DFT results

monoclinic HfO2 (P2_1/c, #14), Fe(i) center, charge +3, spin 3/2, about Ci symmetry, nucleus: Hf with 7 O at 2.04 to 2.29 Å, 3.8 Å from the atom with the most spin, mean of 2 alike
functional: PBEsol on HSE06 geometries
remark: hardly checked against measurements for such a metal; the isotropic part lacks core polarization
isotropic hyperfine coupling constant of ¹⁷⁷Hf: 1.45 MHz
¹⁷⁷Hf dipolar HFC A_dip (A∥ = A_iso + 2A_dip): 0.24 MHz